Computed values

reaction Ru(cymene)(chd)* → Ru(cyclo[CH2CHCHCHCHCH])(cymene)* + H* on Ru(0001) precovered with 3.8 NH per nm², 1.59 nm² cell, chd: 1,3-cyclohexadiene, cymene: p-cymene by harmonic transition-state theory on optB88-vdW//rev-vdW-DF2 (remark: the same calculation in rev-vdW-DF2 missed its lab check on clean surfaces' barriers; may be too fast, as any rise to the separated fragments isn't counted) => decadic logarithm of the forward rate coefficient in s⁻¹ at 200 °C 2.8, decadic logarithm of the forward rate coefficient in s⁻¹ at 300 °C 4.6, decadic logarithm of the forward rate coefficient in s⁻¹ at 400 °C 5.8
Al(CH₃)₃I(a) → Al(CH₃)₂I(a) + CH₃(a) on the molybdenum (110) surface by harmonic transition-state theory on r²SCAN+rVV10//rev-vdW-DF2 (remark: the same calculation in rev-vdW-DF2 missed its lab check on barriers; an adsorbate has partly split; a pose with a barely broken bond is lower; a reactant or product has no intact minimum; further bonds break past the saddle) => decadic logarithm of the forward rate coefficient in s⁻¹ at 200 °C 8.1, decadic logarithm of the forward rate coefficient in s⁻¹ at 300 °C 8.9, decadic logarithm of the forward rate coefficient in s⁻¹ at 400 °C 9.4